According to PBEsol, Fe3Si [Fm-3m] (+2.4% uniaxial strain along [001]) has a magnetic moment of 1.2 μB/atom. In the lab, unstrained Fe3Si (D0_3, Fm-3m) shows a saturation moment per atom of 1.15 μB (polycrystal, 300 K, MPMS magnetometry).
According to PBEsol, MnCo₂Pt₉ [P4/mmm, tetragonal] has a formation energy of -0.1 eV/atom.
At the SevenNet-l3i5 (machine-learned potential) level, V3Al2C2N3 [R3m] shows a volume of 9 Å³/atom.
At the SevenNet-0 (machine-learned potential) level, CdMg3S2Te2 [R3m] shows a volume of 29 Å³/atom.
According to HSE06, NaLiSc₂S₄ [P3m1, trigonal] has a theoretical band gap of 2.5 eV.
According to MS2, NiAs-type AlP [P6₃/mmc, hexagonal] (-2.25% biaxial strain in the (11-20) plane, other dimensions held) has a theoretical band gap of 0.0 eV. In the lab, unstrained AlP (adamantine, F-43m) shows a band gap of 2.41 eV (300 K).
According to PBEsol, Zr₆CBi [R3̄, rhombohedral] has a formation energy of -0.4 eV/atom.
At the r2SCAN level, In₃Ga₄AlP₈ [Pm, monoclinic] shows a hole mass (harmonic mean over directions) of 0.247 m_e.
At the r2SCAN+SOC level, CrFeB₄ [P6/mmm, hexagonal] shows a magnetic moment of 0.5 μB/atom.
At the PET-MAD-S 1.6 (machine-learned potential) level, V₃Ru₃Ga₂ [R3m, rhombohedral] shows a volume of 13 Å³/atom.
According to HSEsol, FeRuPt4Ni4 [P4mm] (+1.5% biaxial strain in the (110) plane) has a magnetic moment of 0.9 μB/atom.
At the r2SCAN level, MgCd₃S₂Se₂ [Fmm2, orthorhombic] shows a hole mass (harmonic mean over directions) of 0.412 m_e.
According to HSE06, La₃LuSc₂O₉ [P3m1, trigonal] (-2% biaxial strain in the (0001) plane) has a theoretical band gap of 4.6 eV.
According to PBEsol, Fe3Co [Immm] (+4.5% biaxial strain in the (010) plane) has a volume of 12 Å³/atom.
According to PBEsol, YScS [P4/nmm, tetragonal] (remark: without LO-TO splitting) has a highest zone-center phonon of 314 cm-1.
According to r2SCAN, CaMgIn₂Al [I4̄m2, tetragonal] has a density of 4.275 g/cm³, a mean distance to the nearest neighbour of 2.931 Å, a lattice constant a of 4.484 Å, a lattice constant c of 12.40 Å and a mean distance from the In site to its 5 nearest neighbours of 2.812 Å.
At the rSCAN level, Co [Fm-3m] shows a magnetic moment of 1.8 μB/atom. Experimentally, it has a saturation moment per atom of 1.7 μB (close-packed cubic).
At the PBEsol level, Li₂Nb₂Se₃S [P3m1, trigonal] (remark: without LO-TO splitting) shows a highest zone-center phonon of 425 cm-1.
At the vdW-DF-cx level, SiHBr₃ [P6₃, hexagonal] (at 2 GPa) shows a volume of 25 Å³/atom.
At the HSE06 level, Zr₃Pt₂Ni [P2₁/m, monoclinic] shows a formation energy of -1.0 eV/atom.
At the PET-MAD-S 1.6 (machine-learned potential) level, NaInAs [C2/m, monoclinic] shows a volume of 25 Å³/atom.
According to PBEsol, Os₄FeGa₅ [P4/mmm, tetragonal] (+1.6% biaxial strain in the (110) plane) has a strain normal to the (110) plane of -1.205 %.
According to rVV10, C₇H₅P [Pc, monoclinic] (-0.5% uniaxial strain along [010]) has a volume of 12 Å³/atom.
According to PET-MAD-S 1.6 (machine-learned potential), NiAs-type BaO [P6₃/mmc, hexagonal] (-2% biaxial strain in the (10-10) plane) has a volume of 20 Å³/atom.